| compound | symmetry | theory | result |
|---|---|---|---|
| BaPdO3 | C2/m | r2SCAN meta-GGA | electron effective mass along b 2.2 m0; electron m* at 16° relative to [10−1] 3.3 m0; electron m* at 8° relative to [101] 6.0 m0 |
| CrKP2Se7 | No. 5 | r2SCAN+rVV10 | electron effective mass m* along a direction tilted 4° from the reciprocal axis a* 1.3 m0; electron effective mass along b 1.6 m0; electron effective mass at 4° from the c axis 4.1 m0 |
| (NO2)TaF6 | Cmmm | r2SCAN+rVV10 | electron effective mass along b 5.1 m0; electron effective mass along [100] 6.5 m0 |
| NaMn(SO4)2 | C2/m | r2SCAN+U | electron effective mass along [100] 7.2 m0; electron effective mass along b 14 m0 |
| Np2CrCl8 | No. 12 | r2SCAN+U+rVV10 | electron effective mass along b 22 m0; electron effective mass at 4° from the c axis 27 m0; electron effective mass m* along a direction tilted 4° from the reciprocal axis a* 43 m0 |
| C9H11AlO2S | No. 2 | r2SCAN+rVV10 | electron m* at 17° relative to [110] 2.5 m0; conduction-band effective mass at 22° from the a axis 5.1 m0; electron mass 19° off the ab-plane normal 7.3 m0 |
| Pb3AlF9·H2O | No. 2 | r2SCAN meta-GGA | electron m* at 2° relative to [110] 0.91 m0; [1−10]-direction electron mass 1.2 m0; electron mass 2° off the ab-plane normal 9.2 m0 |
| UBa2Tl3Te6 | No. 12 | r2SCAN+rVV10 | conduction-band effective mass at 4° from the a axis 2.7 m0; electron effective mass along b 5.5 m0; electron mass 4° off the ab-plane normal 29 m0 |
| Pu2SrRb3O9 | No. 8 | r2SCAN meta-GGA | electron effective mass along b 3.7 m0; electron effective mass along [100] 17 m0 |
| SrCdMnF6 | P42nm | r2SCAN+U | conduction-band effective mass parallel to the ab plane 0.56 m0; electron effective mass along c 0.53 m0 |
| ZnNa3H5 | No. 140 | r2SCAN meta-GGA | conduction-band effective mass parallel to the ab plane 1.2 m0; electron effective mass along c 0.57 m0 |
| PdSb2S4 | No. 14 | r2SCAN+rVV10 | electron effective mass at 17° from the c axis 0.51 m0; electron effective mass m* along a direction tilted 17° from the reciprocal axis a* 1.0 m0; electron effective mass along b 1.3 m0 |
| TlGeClF6 | No. 1 | r2SCAN meta-GGA | conduction-band effective mass at 2° from the a axis 0.31 m0; electron mass 3° off the ab-plane normal 0.73 m0; effective electron mass at 11° to the b* axis 0.97 m0 |
| VNbAlO6 | No. 102 | r2SCAN+U | conduction-band effective mass parallel to the ab plane 7.0 m0; electron effective mass along c 19 m0 |
| SbH4PO4F6 | No. 15 | r2SCAN+rVV10 | effective mass of electrons normal to the (100) plane 0.87 m0; electron effective mass along b 0.92 m0; electron effective mass along c 1.0 m0 |
| Bi2GaLiRb2 | No. 72 | r2SCAN+rVV10 | electron effective mass along c 0.41 m0; electron effective mass along [100] 0.57 m0; electron effective mass along b 19 m0 |
| NaBrF2 | No. 194 | r2SCAN meta-GGA | conduction-band effective mass parallel to the ab plane 1.4 m0; electron effective mass along c 0.50 m0 |
| FeNi3Li3O8 | No. 2 | r2SCAN+U | electron effective mass at 11° from the b axis 1.9 m0; electron effective mass m* along a direction tilted 12° from the reciprocal axis a* 2.7 m0; electron mass 14° off the ab-plane normal 6.4 m0 |
| Cs3Cd2MnBr9 | P-3m1 | r2SCAN+U+rVV10 | conduction-band effective mass parallel to the ab plane 0.23 m0; electron effective mass along c 0.25 m0 |
| bismuth oxysulfide (Bi2O2S) | No. 58 | r2SCAN meta-GGA | electron effective mass along [100] 0.18 m0; electron effective mass along c 0.20 m0; electron effective mass along b 0.40 m0 |
| CaRb2CsCl5 | No. 71 | r2SCAN+rVV10 | electron effective mass along c 0.46 m0; electron effective mass along [100] 0.48 m0; electron effective mass along b 0.52 m0 |
| Sr6Br7Cl5 | No. 38 | r2SCAN+rVV10 | electron effective mass along [100] 0.39 m0; electron effective mass along b 0.41 m0; electron effective mass along c 0.46 m0 |
| C28H38Cl2Cu2N2P2PtS2 | P-1 | r2SCAN+rVV10 | conduction-band effective mass at 3° from the a axis 1.4 m0; effective electron mass at 3° to the b* axis 3.3 m0; electron effective mass at 5° from the c axis 22 m0 |
| SnMgNa2Se4 | No. 5 | r2SCAN+rVV10 | electron mass 12° off the ab-plane normal 0.37 m0; electron effective mass along b 0.49 m0; conduction-band effective mass at 12° from the a axis 0.51 m0 |
| Sn2InLaBr8 | No. 10 | r2SCAN+rVV10 | electron effective mass along b 0.35 m0; electron effective mass at 9° from the c axis 2.0 m0; electron effective mass m* along a direction tilted 9° from the reciprocal axis a* 12 m0 |